Computed values

At the DFT-HSE06 level, As$_\text{O}$ in bixbyite In$_{2}$O$_{3}$ [#206] (defect charge +1, As relaxes away from the ideal site) shows a d(As–In) for the 4th closest In atom among the neighbours of As and of its initial site of 3.24 angstrom and a k$_{stretch}$(As–In) for the 4th closest In to As among those adjacent to it or to its initial site of 0.8 eV/Å².

According to transition-state theory on HSE06-D3(BJ)//r2SCAN+rVV10, the etch step (*O)3SiF + H2O(g) → (*O)2SiF(OH) + *OH (H2O breaking the Si-O back bond) on α-cristobalite SiO2(101) with 4.9 single silanols per nm² (1.63 nm² cell) (remark: r2SCAN+rVV10 missed its lab check on barriers; a higher saddle may lie on the way) has a log10 r (r in s⁻¹ per free site) from the gas phase at 1 Torr, 25 °C of -16.6, a log10 r (r in s⁻¹ per free site) from the gas phase at 1 Torr, 250 °C of -8.6, a log10 r (r in s⁻¹ per free site) from the gas phase at 1 Torr, 600 °C of -4.2, a log10 of the first-order rate constant in s⁻¹ for reaction of the adsorbed reactant at 25 °C of -16.1, a log10 of the first-order rate constant in s⁻¹ for reaction of the adsorbed reactant at 250 °C of -3.9 and a log10 of the first-order rate constant in s⁻¹ for reaction of the adsorbed reactant at 600 °C of 2.5.

According to LAK on r2SCAN geometries, an In atom (bonded to 5 O; 3.57 Å from the defect) at an O vacancy holding one H (charge -1; as H on metal; the missing O was bonded to 2 In and 1 Ga; nearest metals In at 1.7 Å, In at 1.8 Å, In at 2.1 Å, In at 3.0 Å and In at 3.6 Å) in amorphous In-Ga-Zn-O (In:Ga:Zn = 4:1:1) (remark: such values missed their lab check, which had only other elements; a learned potential made the glass; it may ionize in a larger cell; metals trap two of the electrons, and in HSE06 such forms are almost never as stable as charge +1) has a ¹¹⁵In C_Q of 207 MHz.

According to PBEsol + harmonic transition-state theory on rescaled r2SCAN geometries and vibrations, Br hopping between interstitial positions in cubic Mo [#229] (exposed to HBr and H$_{2}$ at 1 bar each, extrapolated from infinite dilution, ignoring compound formation) (remark: not checked against measurements; the small cell strains the interstitial, raising its energy; the small cell strains the saddle, raising its energy; rough, as the barrier is comparable to kT) has a log₁₀ of the permeability Φ (atoms m⁻¹ s⁻¹) at 100 °C of -100.5, a log₁₀ of the permeability Φ (atoms m⁻¹ s⁻¹) at 400 °C of -48.4 and a log₁₀ of the permeability Φ (atoms m⁻¹ s⁻¹) at 800 °C of -24.2.

At the DFT-PBEsol level, a 5-atom Ir cluster on bare WC(0001), ending in W (unreacted with the surface) (remark: the same calculation in r2SCAN+rVV10 missed its lab check; a larger cell may hold a lower, longer shape) shows an energy of the heaped or upright form less the flat-lying form of 2.74 eV.

At the LDA on r2SCAN+rVV10 geometries level, a free-standing (001) film of 4 cation layers cut from tetragonal (P42/nmc) ZrO2 (indexed on a 3.6 × 3.6 × 5.2 Å cell, bare) (remark: not checked against measurements) shows a surface formation energy (mean of both faces) of 1.6 J m-2, a total energy relative to the bulk m-phase (P21/c) of 718.0 meV per cation, a bulk energy of the parent phase with respect to monoclinic P21/c bulk of 54.7 meV per cation and a magnitude of the vacuum potential step across the slab of 0.00 eV.

According to transition-state theory with Eckart tunneling on ωB97M-V//ωB97X-D3(BJ), the bimolecular gas-phase exchange MoCl$_{5}$ + BH$_{3}$ → MoHCl$_{4}$ + BH$_{2}$Cl (remark: not checked against measurements; in ωB97M-V at 300 °C it's limited by collisions, so only an upper bound; overstated, as the saddle lies below the reactants) has a base-10 logarithm of the high-pressure-limit probability of reaction per collision at 100 °C of 0.0, a base-10 logarithm of the high-pressure-limit probability of reaction per collision at 200 °C of 0.0, a base-10 logarithm of the high-pressure-limit probability of reaction per collision at 300 °C of -0.1 and a base-10 logarithm of the high-pressure-limit probability of reaction per collision at 400 °C of -0.2.

According to r2SCAN+rVV10//rev-vdW-DF2, solid Zn4(OCH2tBu)4(Et)4 (P42/n phase, molecular solid, 2 formula units in each primitive cell) (remark: the same calculation in rev-vdW-DF2 missed its lab check on differences between like compounds; melting and decomposition are ignored; a very soft mode may overstate the entropy and pressure) has a log10 vapour pressure (Pa) at 25 °C of -11.9, a log10 vapour pressure (Pa) at 175 °C of -1.9, a log10 vapour pressure (Pa) at 225 °C of 0.1, a log10 vapour pressure (Pa) at 275 °C of 1.7 and a sublimation point at 1 Torr of 562 K.

At the ωB97X-D3(BJ) level, the post-reaction complex of the gas-phase protolysis WOF$_{4}$ + HI → WOF$_{3}$I + HF (calculated as a singlet) shows an entropy difference ΔS vs. free reactants (298 K, 1 bar) of -120.3 J/(mol K) and a sum of Hirshfeld atomic charges Σq over the fragment from reactant 1 of -0.11 e.

At the optB88-vdW//rev-vdW-DF2 level, the reaction Ni(EtCp)2* → Ni(EtCp)* + (EtCp)* on Ni/Si-terminated NiSi(111) (remark: the same calculation in rev-vdW-DF2 missed its lab check; only an estimate, as no saddle converged) shows an activation barrier relative to the adsorbed reactant of 0.78 eV and a transition-state energy relative to the gas-phase reactant of -1.44 eV.

At the rev-vdW-DF2//r2SCAN+rVV10 level, the etch step (*Si)GeH3 + HCl(g) → *SiH + GeH3Cl(g) (HCl breaking the last Ge-Si back bond) on Si(111) terminated with one H per outermost Si atom (1.15 nm² surface cell) (remark: not checked against measurements) shows an E$_{ads}$ of the reactant prior to reaction (more negative = stronger binding) of -0.14 eV, an overall reaction energy, separated reactants to separated products of -0.17 eV, an energy of reaction from the isolated reactants to the adsorbed products, without desorption of -0.32 eV and a reaction energy of the product desorption step of 0.16 eV.

According to ωB97M-V//r2SCAN+rVV10, the reaction [C2H3O2]* + Ru(tmm)(CO)3 → [C2H3O2]Ru(tmm)(CO)2* + CO (Ru(tmm)(CO)3 = tricarbonyl(trimethylenemethane)ruthenium) at a full inhibitor layer of acetic acid (bound by AcOH + NH2* → C2H3O2* + NH3; 4.3 per nm²) on amorphous Si$_{3}$N$_{4}$ with 4.3×10¹⁴ cm⁻² NH$_{2}$ and 4.3×10¹⁴ cm⁻² NH (1.16 nm² supercell) (remark: not checked against measurements; an unconfirmed saddle; its edge-sharing tetrahedra may be unusually reactive; one patch of a glass that a learned potential made; the slab has a lower form) has a saddle-point energy relative to the isolated reactants of 1.17 eV and an energy barrier with respect to the adsorbed state of 1.90 eV.

According to binary-encounter-Bethe (BEB) theory on Hartree-Fock orbitals with an ωB97M-V threshold, gaseous FeOBr (name: bromooxoiron) (remark: not checked against measurements; its ionization threshold is unsure; Hartree-Fock's electronic state may differ from DFT's) has a Maxwell-averaged electron ionisation rate coefficient ⟨σv⟩ at T$_{e}$ = 2 eV of 1.8e-16 m³/s, a Maxwell-averaged electron ionisation rate coefficient ⟨σv⟩ at T$_{e}$ = 3 eV of 1.6e-15 m³/s, a Maxwell-averaged electron ionisation rate coefficient ⟨σv⟩ at T$_{e}$ = 5 eV of 1.1e-14 m³/s and a Maxwell-averaged electron ionisation rate coefficient ⟨σv⟩ at T$_{e}$ = 10 eV of 5.6e-14 m³/s.

At the scalar-relativistic r2SCAN level, an isolated pair of neutral He and La atoms (lowest electronic state found, spin-unrestricted) shows a net number of unpaired electrons at 1.2 Å of 3, a net number of unpaired electrons at 1.3 Å of 3, a net number of unpaired electrons at 1.4 Å of 3, a net number of unpaired electrons at 1.5 Å of 3, a net number of unpaired electrons at 1.6 Å of 3 and a net number of unpaired electrons at 1.8 Å of 3.

At the binary-encounter-Bethe (BEB) theory on Hartree-Fock orbitals with an ωB97M-V threshold level, gaseous Al(Me-amd) (name: (N,N'-dimethylacetamidinato)aluminium) (remark: not checked against measurements) shows a total electron-impact ionization cross section Q$_{ion}$(8 eV) of 0.567 Å², a total electron-impact ionization cross section Q$_{ion}$(10 eV) of 1.69 Å², a total electron-impact ionization cross section Q$_{ion}$(12 eV) of 2.76 Å², a total electron-impact ionization cross section Q$_{ion}$(15 eV) of 4.38 Å², a total electron-impact ionization cross section Q$_{ion}$(20 eV) of 7.74 Å² and a total electron-impact ionization cross section Q$_{ion}$(30 eV) of 12.7 Å².

At the rev-vdW-DF2 level, MgCp2 adsorbed on Ru(0001), with a quarter layer of O in hcp hollows (2×2) (coverage 0.99 per nm², intact) (remark: not checked against measurements; partly dissociated, with a bond stretched by over 18%) shows a ΔE$_{ads}$ (negative means binding) of -1.73 eV.

According to r2SCAN+rVV10//rev-vdW-DF2, SiI$_{2}$CH$_{3}$/t-MoSi$_{2}$(112) (Si-terminated) (remark: the same calculation in rev-vdW-DF2 missed its lab check) has a ΔE$_{f}$ [CH$_{4}$(g)/SiH$_{4}$(g)/HI(g)/H$_{2}$(g) reference] of -2.73 eV.

At the ωB97M-V/SMD//B3LYP-D4 level, the aqueous cleavage of the Si-N bond of Si(NH2)-NH at a corner of the cage Si4(NH)6, whose other corners bear H (a cluster model of silicon nitride) by water (pure water, 3 explicit water molecules added, via the associative pathway) (remark: this method missed its lab check) shows a relative electronic energy of the pre-reactive complex (separated reactants set to zero) of -43.0 kJ/mol, an E$_{el}$(TS1) − E$_{el}$(separated reactants) for Si–O bond formation with H transfer of 26.0 kJ/mol, a ΔE$_{elec}$ of the intermediate (adduct) vs. separated reactants of -26.1 kJ/mol, a second-step (Si–N bond scission) transition-state electronic energy relative to the reactants at infinite separation of -16.2 kJ/mol and an electronic energy of the post-reactive complex measured from the reactants at infinite separation of -128.9 kJ/mol.

At the PBEsol on rescaled r2SCAN geometries (VASP) level, S on C's site at the intrinsic stacking fault on (111) in SiC [F-43m] (charge 0, relative to its site in the bulk) (remark: not checked against measurements; the charge may not stay on the guest) shows an E$_{site}$ (hexagonal stacking, 0.3 Å from the fault midplane toward the anion face) of 0.758 eV, a segregation energy in a hexagonally stacked layer 2.2 Å from the fault centre towards the cation face of 0.452 eV and an E$_{seg}$ (cubic stacking, 4.7 Å from the fault midplane toward the cation face) of 0.183 eV.

At the vdW-DF2 level, tricarbonyl(2,3-dimethylbutadiene)ruthenium adsorbed on bare β-Mo2N(001) (undissociated, 0.69 molecules/nm²) (remark: partly dissociated, with a bond stretched by over 18%; the surface is metastable, as it has a lower form) shows a d$_{min}$(Ru_ads-Mo_surf) of 2.75 angstrom.

At the r2SCAN-D4//PBE0-D3(BJ) level, the gas-phase reaction BH3(NMe3) → BH3 + NMe3 (remark: this method missed its lab check) shows a bond strength as the dissociation enthalpy at T = 298 K of 159.2 kJ/mol.

According to ωB97X-D3(BJ), Rh(acac)(CO) + SiH$_{2}$Cl$_{2}$ → Rh(SiH$_{2}$Cl)(acac)Cl(CO) (gas-phase oxidative addition) (acac: acetylacetonate) has a Hirshfeld charge of the rhodium atom in the product of 0.34 e.

According to r2SCAN-D4//ωB97X-D3(BJ), the gas-phase dissociative ionization e⁻ + n-Si4H10 → SiH3SiHSiH2SiH3⁺ + H + 2 e⁻ (parent molecule: tetrasilane) (remark: not checked against measurements) has a thermodynamic threshold (T = 0 K) of 10.22 eV.

According to transition-state theory on optB88-vdW//r2SCAN+rVV10, the reaction MoCl5 → MoCl4* + Cl* at a full inhibitor layer of trichloro(propyl)silane (bound by Si(nPr)Cl3 → SiC3H7* + 3 Cl*; 1.3 per nm²) on bare W(110) (1.48 nm² cell, gas at 10 Pa) (remark: not checked against measurements; from a constrained structure, not a true saddle; other bonds change too; the inhibitors move aside, over an unknown barrier; with estimated vibrations) has a log10(net TOF / s⁻¹) at 250 °C, without competing reactions of 4.1, a log10(net TOF / s⁻¹) at 400 °C, without competing reactions of 4.1 and a log10(net TOF / s⁻¹) at 550 °C, without competing reactions of 4.0.

At the DFT-PBEsol level, a supported Ir_3 cluster on bare AlN(10$\bar{1}$0) (prior to any reaction with the substrate) (remark: the same calculation in r2SCAN+rVV10 missed its lab check) shows an energy of the heaped or upright form less the flat-lying form of 1.51 eV.

According to scalar-relativistic CCSD(T), a neutral Rb atom interacting with a neutral Hg atom in vacuum (lowest electronic state found, relative to the separated-atom limit) (remark: not checked against measurements) has an interatomic potential energy U(r) at r = 1.8 Å of 13.36 eV, an interatomic potential energy U(r) at r = 2 Å of 7.426 eV, an interatomic potential energy U(r) at r = 2.2 Å of 4.232 eV, an interatomic potential energy U(r) at r = 2.4 Å of 2.396 eV, an interatomic potential energy U(r) at r = 2.6 Å of 1.336 eV and an interatomic potential energy U(r) at r = 2.8 Å of 0.721 eV.

According to r2SCAN with HSE06 band edges, Si$_\text{Ge}$ in diamond-cubic Ge (under the most favourable growth conditions for the dopant, Δμ_Si = 0 eV and Δμ_Ge = 0 eV relative to the elemental phases) (remark: an unsure finite-size correction; not checked against measurements) has a formation energy in the 0 charge state with the Fermi level at the valence band maximum of 0.04 eV and a formation energy (E$_{F}$ = E$_{g}$/2) of 0.04 eV.

According to DFT-PBEsol, anatase (TiO$_{2}$)_16 containing 1 substitutional Ge at Ti positions (fully relaxed, space group P$\bar{4}$m2) (remark: not checked against measurements) has a softest optical mode frequency at Γ (48 atoms per cell, LO-TO splitting not included) of 70 cm⁻¹ and a highest long-wavelength optical phonon frequency (48-atom cell, no longitudinal-transverse splitting) of 811 cm⁻¹.

According to B2GP-PLYP-D3(BJ)//ωB97X-D3(BJ), the gas-phase dissociative electron attachment e⁻ + HfCp(NMe2)2 → Hf(NMe2)2⁻ + Cp (remark: not checked against measurements) has a thermodynamic threshold (T = 0 K) of 4.37 eV.

According to ωB97M-V/SMD//B3LYP-D4 with 12 explicit outer waters plus a DLPNO-CCSD(T) correction found without them, the aqueous equilibrium [VO2(OH)2]⁻ + C2H2O4 ⇌ [VO2(C2O4)(H2O)]⁻ + H2O (ligand, in any protonation state: oxalate) (remark: not checked against measurements, and ωB97M-V/SMD's mean absolute error on binding constants is 1.8 log units; a large T1 diagnostic) has a logarithm of the equilibrium constant (log_10 K) at 25 °C of 10.5.

According to harmonic transition-state theory on r2SCAN+rVV10//rev-vdW-DF2, the reaction cyclo[CH2CH2CH2CH2CH2CH2CHCH]* → cyclo[CH2CH2CH2CHCH2CH2CHCH]* + H* on Ir(211) (remark: the same calculation in rev-vdW-DF2 missed its lab check on barriers) has a log10 k$_{fwd}$ (s⁻¹) at 200 °C of 8.6, a log10 k$_{fwd}$ (s⁻¹) at 300 °C of 9.3, a log10 k$_{fwd}$ (s⁻¹) at 400 °C of 9.8, a lg(k$_{rev}$/s⁻¹) at 300 °C, site-normalised, unit coverages of 4.0 and a reactive sticking coefficient at 300 °C (log10) of 0.0.

At the HSE06 on r2SCAN geometries level, an O atom (neighbours Ga at 1.90 Å (which has 5 O), Ga at 1.92 Å (4 O), Zn at 2.11 Å (4 O), Zn at 2.22 Å (5 O); H at 2.15 Å; 2.15 Å from the defect) at interstitial H (charge 0; as H on metal; nearest metals Zn at 1.7 Å, Ga at 2.0 Å, In at 2.9 Å, In at 3.0 Å and Ga at 3.2 Å) in amorphous In-Ga-Zn-O (In:Ga:Zn = 2:1:2) (remark: a learned potential made the glass; the structure isn't a minimum in HSE06; this form is never the stable one in HSE06) shows an isotropic ¹⁷O hyperfine constant a$_{iso}$ of -31.3 MHz, a ¹⁷O HFC tensor principal value of least magnitude of -8.4 MHz, a ¹⁷O hyperfine coupling A$_{yy}$ (intermediate-magnitude principal value) of -8.9 MHz and a largest-magnitude ¹⁷O A-tensor principal component of -76.4 MHz.